First-principles data

Ca1 K1 O6 Ta2 (Fm-3m) was studied in PBEsol, where its near-Fermi-level density of states (DOS, window half-width ≈ 0.2 eV) equals 0.160 states/eV per atom, its G_VRH equals 104.0 GPa, its Hill Young's modulus EH equals 266.8 GPa, its elastic tensor component C11 equals 440.0 GPa, its elastic tensor component C12 equals 87.01 GPa and its elastic tensor component C44 equals 71.91 GPa.

Within optPBE-vdW, Co1 Ir2 Zr4 (R-3m) is found to have a near-Fermi-level density of states (DOS, window half-width ≈ 0.2 eV) of 0.723 states/eV per atom, a DOS spin polarization near EF of 22.76 % and a maximum local spin moment of 0.986 Bohr magnetons.

SrCu (P63/mmc) was studied in vdW-DF-cx, where its near-Fermi-level density of states (DOS, window half-width ≈ 0.2 eV) equals 0.513 states/eV per atom, its G_VRH equals 11.68 GPa, its Hill Young's modulus EH equals 31.28 GPa, its elastic tensor component C11 equals 66.82 GPa, its elastic tensor component C12 equals 31.43 GPa and its elastic tensor component C13 equals 14.25 GPa.

S2 Se4 Ta1 W2 (P3m1) (pressurized to 2 GPa) was studied in HSE06+D3(BJ), where its near-Fermi-level density of states (DOS, window half-width ≈ 0.2 eV) equals 0.225 states/eV per atom.

Within r2SCAN, Ga2 Pt4 Sc1 Ta1 (P-6m2) (keeping the ScTaNi4Ga2 lattice) is found to have a near-Fermi-level density of states (DOS, window half-width ≈ 0.2 eV) of 0.351 states/eV per atom.

Bi1 Cu1 Sb1 (I4mm) (keeping the CuInSb lattice) was studied in rVV10, where its near-Fermi-level density of states (DOS, window half-width ≈ 0.2 eV) equals 0.600 states/eV per atom.

Cu1 Fe1 Ga2 (P4/mmm) (under uniaxial strain of +2.4% in the [001] direction) was studied in BEEF-vdW, where its near-Fermi-level density of states (DOS, window half-width ≈ 0.2 eV) equals 0.628 states/eV per atom, its average band velocity magnitude at EF equals 3.534 10⁵ m/s, its DOS spin polarization near EF equals -52.70 %, its maximum local spin moment equals 1.921 Bohr magnetons, its strain energy per atom equals 1.099 meV per atom and its longitudinal stress in uniaxial tension (+) or compression (−) equals 0.889 GPa.

Co1 La1 Zn3 (Pm-3m) (pressurized to 15 GPa) was studied in mTASK, where its near-Fermi-level density of states (DOS, window half-width ≈ 0.2 eV) equals 0.501 states/eV per atom.

Within vdW-DF2, Al1 Mg6 Sn1 (P4/mmm) is found to have a near-Fermi-level density of states (DOS, window half-width ≈ 0.2 eV) of 0.437 states/eV per atom.

Within PBEsol, Co2 Fe1 Ga1 (P4/mmm) is found to have a near-Fermi-level density of states (DOS, window half-width ≈ 0.2 eV) of 0.454 states/eV per atom, an average band velocity magnitude at EF of 3.693 10⁵ m/s, a DOS spin polarization near EF of 12.34 %, a G_VRH of 86.72 GPa, a Hill Young's modulus EH of 228.6 GPa and an elastic tensor component C11 of 351.6 GPa.

B2 RhIn (+3% biaxial strain parallel to (001)) was studied in SG4, where its near-Fermi-level density of states (DOS, window half-width ≈ 0.2 eV) equals 0.532 states/eV per atom, its average band velocity magnitude at EF equals 4.187 10⁵ m/s, its strain energy per atom equals 11.44 meV per atom and its mean biaxial stress (tension positive) equals 5.303 GPa.

Within r2SCAN, Ni6 Pb1 Zn1 (P-6m2) is found to have a near-Fermi-level density of states (DOS, window half-width ≈ 0.2 eV) of 0.884 states/eV per atom, a DOS spin polarization near EF of -60.46 % and a maximum local spin moment of 0.324 Bohr magnetons.

Y3Rh2LiIn3 (P-62m) was studied in PBEsol, where its near-Fermi-level density of states (DOS, window half-width ≈ 0.2 eV) equals 0.585 states/eV per atom.

IrPtSi2 (Pmc21) was studied in r2SCAN, where its near-Fermi-level density of states (DOS, window half-width ≈ 0.2 eV) equals 0.131 states/eV per atom, its G_VRH equals 105.6 GPa, its Hill Young's modulus EH equals 271.9 GPa, its Poisson's ratio (Voigt–Reuss–Hill average) equals 0.287, its polycrystalline longitudinal sound velocity equals 5.302 km s⁻¹ and its transverse wave speed cT in a polycrystalline solid equals 2.897 km s⁻¹.

As2 Ce1 Co1 Ni1 (P4/nmm) was studied in SOGGA, where its near-Fermi-level density of states (DOS, window half-width ≈ 0.2 eV) equals 0.760 states/eV per atom.

As1 Ga3 In1 N3 (R3m) was studied in PBEsol (remark: doubtful), where its near-Fermi-level density of states (DOS, window half-width ≈ 0.2 eV) equals 0.148 states/eV per atom.